DFT results

crystal	symmetry	case	functional	remark	result
CoPtO2	No. 166	monocrystalline, zero surface specularity, mean over crystallographic orientations	r²SCAN + a Boltzmann size-effect model	not checked against measurements; its bulk resistivity comes from a calculation that missed its lab check	295 K resistivity of a square nanowire, 5 nm × 5 nm cross-section 42400 uOhm cm; 295 K resistivity of a square nanowire, 10 nm × 10 nm cross-section 21900 uOhm cm; 295 K resistivity of a square nanowire, 20 nm × 20 nm cross-section 11600 uOhm cm; 295 K resistivity of a square nanowire, 50 nm × 50 nm cross-section 5510 uOhm cm
Lu2Ni2In	No. 65	(111) top surface, current along [10-1], single crystal, fully diffuse surfaces, setting with a < b	r²SCAN + a Boltzmann size-effect model	not checked against measurements; its bulk resistivity comes from a calculation that missed its lab check	295 K resistivity of a square nanowire, 5 nm × 5 nm cross-section 32.8 uOhm cm; 295 K resistivity of a square nanowire, 10 nm × 10 nm cross-section 21.8 uOhm cm; 295 K resistivity of a square nanowire, 20 nm × 20 nm cross-section 16.2 uOhm cm
Nb5B6	No. 65	(010) top surface, current along [100], single crystal, fully diffuse surfaces, setting with a < b	r²SCAN + a Boltzmann size-effect model	not checked against measurements; its bulk resistivity comes from a calculation that missed its lab check	295 K resistivity of a square nanowire, 5 nm × 5 nm cross-section 31.8 uOhm cm; 295 K resistivity of a square nanowire, 10 nm × 10 nm cross-section 21.2 uOhm cm; 295 K resistivity of a square nanowire, 20 nm × 20 nm cross-section 15.8 uOhm cm